C5H5AgO4 [No. 4] by r²SCAN with spin–orbit coupling -> valence spin splitting 0.00 meV, conduction spin splitting 0.00 meV
TaMo2Si6 [No. 21] by r²SCAN -> nearest neighbours (Si–Si) 2.53 Å, nearest neighbours (Mo–Si) 2.55 Å, nearest neighbours (Ta–Si) 2.59 Å